First-principles data

Calculations on the lithium thallium chloride Li3TlCl6 (R3, No. 146) with r²SCAN yield a mass per unit volume of 3.42 g/cm3, a signed distance to the hull of all other phases (positive above) of 11 meV atom⁻¹ and a cohesion energy of 3.04 eV atom⁻¹. With r²SCAN, we obtain for D022 vanadium trialuminide a mass per unit volume of 3.79 g/cm3, a signed distance to the hull of all other phases (positive above) of -108 meV atom⁻¹, a cohesion energy of 4.20 eV atom⁻¹ and a DOS at the Fermi level of 0.17 per eV per atom. Calculations on Sr2CuSi (P21/m) with r²SCAN yield a mass per unit volume of 3.80 g/cm3, a signed distance to the hull of all other phases (positive above) of 53 meV atom⁻¹, a cohesion energy of 3.34 eV atom⁻¹ and a DOS at the Fermi level of 0.34 per eV per atom. With r²SCAN, we obtain for the scandium iridium silicide ScIr3Si7 (R-3c, No. 167) a mass per unit volume of 8.36 g/cm3, a signed distance to the hull of all other phases (positive above) of -48 meV atom⁻¹, a cohesion energy of 5.98 eV atom⁻¹ and a DOS at the Fermi level of 0.04 per eV per atom. In experiments on it, the density is 8.403 g/cm³ (from lattice constants, X-ray diffraction). With r²SCAN, we obtain for intermetallic Mn3Zn5 (Cmmm, No. 65) a mass per unit volume of 7.25 g/cm3, a signed distance to the hull of all other phases (positive above) of 22 meV atom⁻¹, a cohesion energy of 2.22 eV atom⁻¹ and a DOS at the Fermi level of 0.40 per eV per atom. Calculations on intermetallic Zr7Ni3 (P63mc, No. 186) with r²SCAN yield a mass per unit volume of 6.91 g/cm3, a signed distance to the hull of all other phases (positive above) of 12 meV atom⁻¹, a cohesion energy of 5.64 eV atom⁻¹ and a DOS at the Fermi level of 1.064 per eV per atom. With r²SCAN+rVV10, we obtain for RbZnCl3 (Cmc21) a mass per unit volume of 3.12 g/cm3, a signed distance to the hull of all other phases (positive above) of 5 meV atom⁻¹ and a cohesion energy of 3.11 eV atom⁻¹. With r²SCAN, we obtain for NaSrAsO4 (P61, No. 169) a mass per unit volume of 3.94 g/cm3, a signed distance to the hull of all other phases (positive above) of 32 meV atom⁻¹ and a cohesion energy of 4.69 eV atom⁻¹. Calculations on TiSe3 (titanium triselenide) (P21/m, No. 11) with r²SCAN+rVV10 yield a mass per unit volume of 5.44 g/cm3, a signed distance to the hull of all other phases (positive above) of 11 meV atom⁻¹ and a cohesion energy of 4.22 eV atom⁻¹. Calculations on Pb5ZrTi4O15 (PZT 20/80) (P4, No. 75) with r²SCAN+rVV10 yield a mass per unit volume of 7.94 g/cm3, a signed distance to the hull of all other phases (positive above) of 8 meV atom⁻¹ and a cohesion energy of 5.99 eV atom⁻¹. Calculations on pyroxene CaNiGe2O6 with r²SCAN+U yield a mass per unit volume of 4.79 g/cm3 and a signed distance to the hull of all other phases (positive above) of 6 meV atom⁻¹. Calculations on the lanthanum aluminum hydride LaAlH6 (R-3m, No. 166) with r²SCAN yield a mass per unit volume of 3.69 g/cm3, a signed distance to the hull of all other phases (positive above) of -52 meV atom⁻¹ and a cohesion energy of 3.12 eV atom⁻¹. Calculations on intermetallic Ti2NbZn (I4/mmm, No. 139) with r²SCAN yield a mass per unit volume of 6.42 g/cm3, a signed distance to the hull of all other phases (positive above) of 55 meV atom⁻¹, a cohesion energy of 4.40 eV atom⁻¹ and a DOS at the Fermi level of 0.85 per eV per atom. Calculations on ZnInSbTe (R3m) with r²SCAN+rVV10 yield a mass per unit volume of 5.64 g/cm3, a signed distance to the hull of all other phases (positive above) of 43 meV atom⁻¹ and a cohesion energy of 2.73 eV atom⁻¹. With r²SCAN, we obtain for Er2Fe3Ga (R-3m) a mass per unit volume of 9.52 g/cm3, a signed distance to the hull of all other phases (positive above) of 74 meV atom⁻¹ and a DOS at the Fermi level of 0.64 per eV per atom. Calculations on NiVO4 (Cmcm) with r²SCAN+U yield a mass per unit volume of 4.31 g/cm3. With r²SCAN, we obtain for SrNb2O6 (C2/c) a mass per unit volume of 5.28 g/cm3, a signed distance to the hull of all other phases (positive above) of 73 meV atom⁻¹ and a cohesion energy of 6.58 eV atom⁻¹. As measured, SrNb2O6 (monoclinic, P21/c) has a density of 5.11 g/cm³ (298 K). Calculations on Ti3WMo2B4 (Amm2) with r²SCAN yield a mass per unit volume of 8.27 g/cm3, a signed distance to the hull of all other phases (positive above) of 37 meV atom⁻¹, a cohesion energy of 6.50 eV atom⁻¹ and a DOS at the Fermi level of 0.34 per eV per atom. With r²SCAN, we obtain for Er3NiSi3 (C2/m) a mass per unit volume of 8.06 g/cm3, a signed distance to the hull of all other phases (positive above) of 6 meV atom⁻¹ and a DOS at the Fermi level of 0.54 per eV per atom. Calculations on Ba4S3Cl (Cmmm) with r²SCAN yield a mass per unit volume of 4.33 g/cm3, a signed distance to the hull of all other phases (positive above) of 6 meV atom⁻¹, a cohesion energy of 4.67 eV atom⁻¹ and a DOS at the Fermi level of 0.27 per eV per atom. With r²SCAN, we obtain for ZrNiBi (F-43m) a mass per unit volume of 9.81 g/cm3, a signed distance to the hull of all other phases (positive above) of 88 meV atom⁻¹, a cohesion energy of 4.58 eV atom⁻¹ and a DOS at the Fermi level of 0.65 per eV per atom. Calculations on Y2O2S (I4/mmm) with r²SCAN yield a mass per unit volume of 4.77 g/cm3 and a cohesion energy of 6.75 eV atom⁻¹. In experiments on Y2O2S (hexagonal, P-3m1), the density is 4.89 g/cm³. Calculations on V8O (I4/mmm) with r²SCAN yield a mass per unit volume of 6.25 g/cm3, a signed distance to the hull of all other phases (positive above) of 11 meV atom⁻¹, a cohesion energy of 5.00 eV atom⁻¹ and a DOS at the Fermi level of 0.90 per eV per atom. With r²SCAN, we obtain for geikielite (MgTiO3) (R-3) a mass per unit volume of 3.91 g/cm3, a signed distance to the hull of all other phases (positive above) of -20 meV atom⁻¹ and a cohesion energy of 6.22 eV atom⁻¹. As measured, MgTiO3 (R-3) has a density of 3.896 g/cm³ (geikielite, rhombohedral, X-ray).